Computed values

magnesium indium selenide (MgIn₂Se₄) (space group No. 111), neutral vacancy on the magnesium sublattice (VMg), 28-atom supercell, elemental reference states by r2SCAN meta-GGA → formation enthalpy 4.4 eV
CaRh₆As₄ (space group No. 187), neutral hydrogen interstitial (Hᵢ), 33-atom supercell, elemental reference states by PET-OMat-S (machine-learned potential) → formation enthalpy 0.6 eV
Ca₂Ir₄Ga₃Al (space group No. 115), neutral vacancy on the calcium sublattice (VCa), 30-atom supercell, elemental reference states by optB88-vdW (remark: doubtful: it includes the strain energy of another functional's geometry) → formation enthalpy 4.0 eV
aluminum nitride (AlN) (space group No. 160), neutral vacancy on the aluminum sublattice (VAl) (site 1 of 5), 70-atom cell, N-rich growth conditions by HSE06 hybrid DFT → formation enthalpy 6.9 eV
HfTi₄C₂N₃ (space group No. 12), neutral nitrogen-on-carbon antisite (NC), 30-atom supercell, elemental reference states by rev-vdW-DF2 (remark: doubtful: it includes the strain energy of another functional's geometry) → formation enthalpy -1.8 eV
Ca₂PdCu₄Ge₃ (space group No. 115), neutral vacancy on the calcium sublattice (VCa), 30-atom supercell, elemental reference states by MACE-MPA-0 (machine-learned potential) → formation enthalpy 3.2 eV
NaTl₂MnCl₆ (space group No. 87), neutral vacancy on the chlorine sublattice (VCl) (next to 1 Mn), 30-atom supercell, elemental reference states by r²SCAN+rVV10 → formation enthalpy 1.5 eV
trirutile LiNbWO₆, neutral tungsten-on-lithium antisite (WLi), 36-atom supercell, elemental reference states by DFT-LDA (remark: doubtful: it includes the strain energy of another functional's geometry) → formation enthalpy 3.0 eV
Ge₁₁Si (space group No. 1), neutral silicon-on-germanium antisite (SiGe) (site 2 of 6), 36-atom cell, Ge-rich growth conditions by HSE06 hybrid DFT (remark: doubtful: it includes the strain energy of another functional's geometry) → formation enthalpy 0.0 eV
Ga6P5As (space group P2), neutral Ga vacancy (next to 1 As and 3 P), 24-atom cell, from the pure elements by PET-OMat-S+D3(BJ) (machine-learned potential) → formation enthalpy 4.0 eV
Ti₄TaV₃C₄ (space group No. 160), neutral vacancy on the vanadium sublattice (v(V)), 24-atom supercell, elemental reference states by MS-PBEl (remark: doubtful: it includes the strain energy of another functional's geometry) → formation enthalpy 3.8 eV
NaBiZr₂O₆ (space group No. 12), neutral vacancy on the zirconium sublattice (VZr), 30-atom supercell, elemental reference states by DFT (PBEsol) → formation enthalpy 10.5 eV
In₃Ga₃Se₅Te (space group No. 156), neutral vacancy on the gallium sublattice (VGa) (site 1 of 3), 48-atom supercell, elemental reference states by PBEsol+D3 (remark: doubtful: it includes the strain energy of another functional's geometry) → formation enthalpy 2.1 eV
Ti₂Ni₉Zn (space group No. 123), neutral nickel-on-titanium antisite (NiTi), 48-atom supercell, elemental reference states by r2SCAN meta-GGA (remark: doubtful: it includes the strain energy of another functional's geometry) → formation enthalpy 2.0 eV
ordered PtSe₁.₆Te₀.₄ (space group No. 156), neutral vacancy on the selenium sublattice (VSe) (site 8 of 8), 45-atom supercell, elemental reference states by HSE06+D3(BJ) (remark: doubtful: it includes the strain energy of another functional's geometry) → formation enthalpy 2.4 eV
ordered Si₀.₅Ge₀.₂₅Sn₀.₂₅ (space group No. 1), neutral germanium-on-silicon antisite (GeSi) (next to 3 Ge and 1 Sn), 32-atom supercell, elemental reference states by r²SCAN+SOC (remark: doubtful: it includes the strain energy of another functional's geometry) → formation enthalpy -0.1 eV
nickel disilicide (NiSi₂) (space group No. 225), neutral vacancy on the silicon sublattice (VSi), 24-atom cell, Si-rich growth conditions by r2SCAN meta-GGA → formation enthalpy 0.6 eV
Y2Cu2GeSn (space group P3m1), neutral Sn vacancy, 24-atom cell, from the pure elements by AM05 (remark: doubtful: it includes the strain energy of another functional's geometry) → formation enthalpy 3.2 eV
MgAg₂MnO₄ (space group No. 10), neutral vacancy on the manganese sublattice (VMn), 32-atom supercell, elemental reference states by DFT (PBEsol) (remark: doubtful) → formation enthalpy 7.7 eV
Ti₃TaRu₄ (space group No. 123), neutral tantalum-on-titanium antisite (TaTi) (8-fold site), 32-atom supercell, elemental reference states by DFT (PBEsol) → formation enthalpy 0.9 eV
In₂GaBSb₄ (space group No. 25), neutral gallium-on-indium antisite (GaIn), 32-atom supercell, elemental reference states by r²SCAN+SOC (remark: doubtful: it includes the strain energy of another functional's geometry) → formation enthalpy -0.1 eV
Al₈PAs₃Sb₄ (space group No. 6), neutral vacancy on the antimony sublattice (VSb) (site 4 of 4), 32-atom supercell, elemental reference states by HSE06 hybrid DFT (remark: doubtful: it includes the strain energy of another functional's geometry) → formation enthalpy 3.4 eV
Ga₃Al₃AsSb₅ (space group No. 6), neutral vacancy on the antimony sublattice (VSb) (site 5 of 5), 24-atom supercell, elemental reference states by HSE06 hybrid DFT (remark: doubtful: it includes the strain energy of another functional's geometry) → formation enthalpy 3.6 eV
Sc₃GaO (space group No. 194), neutral vacancy on the scandium sublattice (VSc), 30-atom supercell, elemental reference states by MACE-MPA-0 (machine-learned potential) → formation enthalpy 1.3 eV